Calculated properties

1. the gas-phase ion-pair formation e⁻ + TeO2(OH) → TeO2⁺ + OH⁻ + e⁻: PBE0-D3(BJ)//ωB97X-D3(BJ) (remark: not checked against measurements) thermochemical threshold E_th(0 K) 10.74 eV
2. the gas-phase dissociative ionization e⁻ + SiHEt2 → SiHEt + C2H5⁺ + 2 e⁻: CCSD(T)//ωB97X-D3(BJ) (remark: not checked against measurements) thermochemical threshold E_th(0 K) 10.66 eV